First-principles data

r²SCAN run on a-InGaZnO4 (cooling rate 270 K/ps), O atom (bonded to 1 In, 1 Ga and 1 Zn; 2.67 Å from the defect) at interstitial H (charge -1; as H on metal; nearest metals Zn at 1.7 Å, In at 1.9 Å, Ga at 2.9 Å, In at 3.1 Å and Ga at 3.5 Å) (remark: such values missed their lab check; a learned potential made the glass; usually not the lowest form at this charge; includes a lasting rearrangement of the glass; the sign means little, as η is near 1) finished: C_Q(¹⁷O) = 4.70 MHz, quadrupolar asymmetry = 1